C DB backed by three Si atoms near the interface of SiO2 with the polar faces of 4H-SiC, interface model 3, 0.7 Å into the 4H-SiC from interface 2, the C face, (000-1), of 4H-SiC against SiO2, total charge 0, reaction: C• + H2 → C-H + H
functional: RPBE
remark: one path at one site in one model; the same calculation in HSE06 missed its lab check
energy at the top of the minimum-energy path relative to the unreacted neutral dangling bond and isolated H2: 0.66 eV
energy of the final state with respect to the neutral dangling bond plus free H2: 0.58 eV
E(separated products) − E(separated reactants): 0.29 eV